DFT results

At the DFT-PBEsol level, SrCaAuSb (F-43m) (-0.75% uniaxial strain along [100]) (remark: without LO-TO splitting) shows a highest Γ-point phonon frequency of 156 cm-1.